Computed values

* second transition state in the aqueous cleavage of the Si-N bond of Si(NHSiH3)3-NH2 (a cluster model of silicon nitride) by OH⁻ with N(CH3)4⁺, 3 further explicit waters, etchant at 1 mol/L, its parts already together, associative path; at this point: H transfer: B3LYP-D4/C-PCM d(Si–N) for the bond to the leaving group 1.924 Å, imaginary frequency (absolute value) 721 cm⁻¹
* Ti3P-type Ta3Si: r2SCAN+rVV10//rev-vdW-DF2 harmonic formation enthalpy at 298 K -0.487 eV/atom
* tBuCOOH adsorbed on β-Si3N4(0001) with 6.0 F and 6.0 NH per nm², 0.67 intact molecules per nm²: r2SCAN+rVV10 shortest O-H···F hydrogen bond length, from adsorbate H to acceptor F 1.84 Å, largest C-O bond length change, adsorbed minus free molecule -0.019 Å, largest change in C-C bond length on adsorption 0.012 Å
* gas-phase dissociation SnH2(OMe2)⁺ → SnH2⁺ (as loosely held pieces) + Me2O: ωB97M-V//ωB97X-D3(BJ) (remark: not checked against measurements) dissociation energy at 0 K 1.06 eV
* the gas-phase ion-pair formation e⁻ + TaCl4(NC4H8) → TaCl4⁻ + NC4H8⁺ (rearranged) + e⁻, ligand: pyrrolidino: B2GP-PLYP-D3(BJ)//ωB97X-D3(BJ) (remark: not checked against measurements; a ground state's spin is unsure) 0 K thermochemical limit for the reaction 7.04 eV
* B-substituted wurtzite AlN (6.25% cation-site substitution), cell relaxed to zero stress, single Al45B3N48 SQS, all units switched together via the layered hexagonal phase: HSE06 on r2SCAN+rVV10 geometries (remark: not checked against measurements) energy barrier for polarization reversal 264.5 meV per formula unit
* Mg-substituted wurtzite ZnO (58.3% cation-site substitution), relaxed lattice parameters and positions (zero stress), one Mg28Zn20O48 SQS, no configurational averaging: LDA (remark: not checked against measurements) open-circuit LA velocity along c, v_L^D 7.18 km s⁻¹
* rhombohedral NbLiO3 (R3c), As_Nb center: DD-RSH-CAM (remark: the carriers may be the host's own; a charge may not be stable) (+4/+2) transition level above the valence band 2.21 eV, (+4/+2) transition level below the conduction band 4.08 eV, (+2/0) transition level above the valence band 2.31 eV, (+2/0) transition level below the conduction band 3.98 eV
* W substituting for In, with H added, near the a-Al2O3/a-In3GaZn2O8 interface, 2.5 Å deep in a-In3GaZn2O8, measured from interface 1: HSE06 (remark: one site in one model; includes a wider rearrangement of the stack; not checked against measurements) energy gain on capture of a free H atom (positive if bound) without change of the charge state +2 2.92 eV
* the gas-phase dissociation Cr(CO)5 → Cr(CO)4 + CO: B2GP-PLYP-D3(BJ)//ωB97X-D3(BJ) (remark: not checked against measurements) BDE at 0 K 1.83 eV
* electron-impact ion-pair formation of Cd⁺ and S⁻ from gas-phase CdS: B2GP-PLYP-D3(BJ)//ωB97X-D3(BJ) (remark: not checked against measurements) 0 K thermochemical limit for the reaction 7.83 eV
* gas-phase dissociative ionization e⁻ + MoOCl(OiPr) → MoO(OiPr)⁺ + Cl + 2 e⁻: B2GP-PLYP-D3(BJ)//ωB97X-D3(BJ) (remark: not checked against measurements) 0 K thermochemical limit for the reaction 11.76 eV
* adlayer of tmm on Ru(0001), 1.02 nm² cell, tmm: trimethylenemethane: rev-vdW-DF2 WF at 1.0 per nm² 4.72 eV, mean net charge per adsorbate from Bader analysis, coverage 1.0 per nm² -0.40 e, WF at 2.0 per nm² 4.29 eV, mean net charge per adsorbate from Bader analysis, coverage 2.0 per nm² -0.46 e, WF at 2.9 per nm² 4.04 eV, mean net charge per adsorbate from Bader analysis, coverage 2.9 per nm² -0.52 e
* parallel bilayer of MoS2 with its upper layer shifted 1/6 of the cell's long diagonal from AbA AbA stacking, under a vertical pressure of 4 GPa, sites lettered from the bottom, anions in capitals, AbA BcB is at 1/3: r2SCAN+rVV10 (remark: not checked against measurements) relative enthalpy ΔH with respect to AbA BcB stacking 114.34 meV per unit cell, d_int (distance between the layers' facing atomic planes) 3.090 Å, electrostatic potential offset between vacuum plateaus (top minus bottom) -20.4 mV
* AlSc (Pm-3m), atomic site-swapping disorder, degree of long-range order η = 0.75, 1 for perfect order, 0 for a random alloy: r2SCAN on PBEsol geometries (remark: run without spin, though such a defect may be magnetic) DOS at E_F 0.68 states/(eV atom), total energy per atom referenced to the perfect lattice 0.095 eV/atom
* amorphous-phase SiO2, one HF molecule, diffusion bottleneck of a single cell, in an Si10O10 ring, centered 2.34 Å from the closest atom of the guest-free glass, closest contact d(H–O) = 1.68 Å: PBE0-D3(BJ) on r2SCAN+rVV10 geometries (remark: not checked against measurements; a learned potential made the glass) bottleneck energy of the easiest permeation path through the glass, relative to the permeant in vacuum 0.12 eV, diffusion energy barrier ΔE_diff (top of the easiest pathway through the glass, with the lowest-energy site as zero) 0.51 eV
* ZrAl3 (Pm-3m), Zr-rich by 0.2 at.%: RPBE + dilute-defect thermodynamics (remark: the same calculation in r2SCAN missed its lab check on diffusion in compounds) effective diffusion activation energy at 300 °C, Al-site vacancy mechanism, E_f + E_m 1.23 eV, effective diffusion activation energy at 300 °C, Zr-site vacancy mechanism, E_f + E_m 4.33 eV, effective activation energy for diffusion via the Al antisite-vacancy pair at 300 °C (formation + migration) 6.59 eV, effective activation energy for diffusion via the Zr antisite-vacancy pair at 300 °C (formation + migration) 1.32 eV, effective activation energy for diffusion via the Al interstitial at 300 °C (formation + migration) 3.49 eV, effective activation energy for diffusion via the Zr interstitial at 300 °C (formation + migration) 4.42 eV
* hydroxyl-terminated monoclinic HfO2(-111) with 2.3 terminal and 2.3 bridged OH per nm², band of the O-H stretch of hydrogen-bonded OH bonded to two Hf (one mode per cell) at the reacting site before the step Mo(CO)6 → Mo(CO)5* + CO, computational cell 1.3 nm² in area: PBEsol (remark: such values missed their lab check in r2SCAN+rVV10) harmonic vibrational frequency 2687 cm⁻¹
* Mo2C (Pbcn), interstitial H (H_i) diffusion: RPBE on rescaled r2SCAN geometries (remark: not checked against measurements) diffusion barrier along [001] without ZPE correction 0.54 eV, diffusion barrier along [001] with r2SCAN zero-point correction 0.61 eV
* SiO2/GaN(1-100), O atom (bonded to 2 Si at 1.59 to 1.60 Å with an angle of 148°; 5.6 Å into the amorphous SiO2 from the interface) in a stack: HSE06 (remark: one small model of the interface) net charge on O from ground-state IAO population analysis -0.92 e
* surface-hydroxylated m-ZrO2(-111) (4.5 OH_br/nm²), Mo atom (bonded to 6 C) of intact adsorbed Mo(CO)6, areal coverage of 0.75 per square nanometer: PBEsol ΔSCF on r2SCAN+rVV10 geometries (remark: its lab check passed, but had no case like this; its calibration, in a metal, may not carry over; less sure for a transition metal in a compound) Mo 3d5/2 BE (vs. E_vac of the adsorbate-free surface, one-point calibration to experiment) 234.13 eV
* aqueous equilibrium [CoCl4(H2O)2]⁻ ⇌ [CoCl4(OH)]²⁻ + H2O + H⁺: r2SCAN-D4/SMD//B3LYP-D4 with 12 explicit outer waters (remark: the same calculation in ωB97M-V/SMD missed its lab check; the method's mean absolute error on like measurements is 2.6 log units; a closed shell was kept, though an open one is lower) pK_a at 25 °C 6.5
* heavily P-doped 4H-SiC (P6_3mc) with 2.08% substitution on the C sublattice (1.0×10²¹ cm⁻³), periodic array of neutral dopants, site beside 4 Si (hexagonal), at the undoped r2SCAN lattice, site symmetry 3m: r2SCAN (remark: not checked against measurements; another form is close in energy, and other methods may prefer it) SOC correction to E_F − E_C in a rigid-band model of the pristine host at equal electron density 0.000 eV
* Mn substituting for Sc at the Σ5 (310)[001] symmetric tilt grain boundary in L12 Al3Sc, 0.95 solute atoms per nm²: r2SCAN + Landauer transport (remark: this method missed its lab check on pure metals' clean boundaries; what a magnetic solute adds depends strongly on the functional; may not be converged) spin-up specific resistance 4.09 fΩ m², RA_↓ 3.70 fΩ m²